* Si(100)-(2×1), with one OH and one H on each dimer, and every OH on the same side of the row, Si atom (in Cl4Si2; bonded to Cl and Si, and to 2 O of the surface) of the adsorbed product of the step O-H* + O-Si(SiCl3)Cl2* → (O)2Si(SiCl3)Cl* + HCl (earlier: Si2Cl6 binds at O-H and loses Cl as HCl; SiCl3 = trichlorosilyl), coverage 0.85 per nm²: PBEsol ΔSCF on r²SCAN+rVV10 geometries (remark: its lab check passed, but had no case like this; the surface is metastable, as it has a lower form; the product may have lower forms) core-level Si 2p3/2 binding energy (from the vacuum level of the adsorbate-free surface, calibrated to one measured line) 106.66 eV, core-level Si 2p3/2 binding-energy shift (relative to the substrate's own line) 2.95 eV